ZnPt4Ca2Si3 (P-4m2) by PBEsol => electronic DOS in a window of about ±0.4 eV centered on the Fermi energy 0.515 states/eV per atom
Hf2CrSi2 (P4/mbm), (100) surface, 12.8 Å film by PBEsol => E_vac − E_F 3.9 eV
ordered Cs0.5Li2.5Bi (P3m1) by HSE06 => E_f -0.6 eV per atom
ZrSSe (P2/m), freestanding sheet, 2L by r2SCAN+rVV10 => harmonic average of the effective mass of holes over crystal directions 0.217 mₑ
Sc2S (P6_3/mmc) by mBEEF (remark: doubtful: it includes the strain energy of another functional's geometry) => E_f -1.2 eV per atom
ordered In0.125Ga0.25Al0.625As (Cm) by B3LYP+SOC => calculated max. energy gap near E_F 1.972 eV, calculated occupied-unoccupied gap 1.972 eV
Pd2CoTi3(110) surface (P4/mmm), thickness t = 7.9 Å by PBEsol => net magnetic moment μ 0.1 μ_B/atom
AgKCO3 (Pcca), neutral O interstitial (O_i), 24-atom supercell, referenced to the pure elements by MACE-MPA-0 (machine-learned potential) => E_f 1.1 eV
CsAsH (C2/m), neutral missing H atom (v_H), 54-atom supercell, referenced to the pure elements by HSE06 (remark: doubtful: it includes the strain energy of another functional's geometry) => E_f 0.5 eV
YNa2KBr5Cl (P1) by HSE06 => average distance from Br to its 4 nearest neighbors 3.041 Å
purple plague (Al2Au), Sn on the Au site (Sn_Au), doped with 12.5% tin by OFR2 => electronic DOS in a window of about ±0.4 eV centered on the Fermi energy 0.237 states/eV per atom
Pd5YMgP2 (P4/mmm), Ni on the Pd site (Ni_Pd) (14-fold site), on 1 of 20 sublattice sites by r2SCAN => electronic DOS in a window of about ±0.4 eV centered on the Fermi energy 0.264 states/eV per atom
CuScBaSe3 (P2_1/m), Sb on the Se site (Sb_Se) (next to 1 Cu and 2 Sc), on 1 of 12 sublattice sites by r2SCAN => unit-cell edge length a 8.622 Å, unit-cell parameter b 4.047 Å, c 9.276 Å, avg. dopant–NN distance (3 neighbors) 2.762 Å, atomic volume change ΔΩ/Ω_0 2.023 %
Ni2NbZrGe4 (P4mm) by PET-OMat-S (machine-learned potential) => atomic volume 16 A^3/atom
InRh3Mg2(101) surface (P4/mmm), thickness t = 11.9 Å by r2SCAN => surface energy σ 1.9 J m⁻²
Y3GaSi3 (Imm2), (010) surface, 10.4 Å film by HSE06 => E_vac − E_F 3.8 eV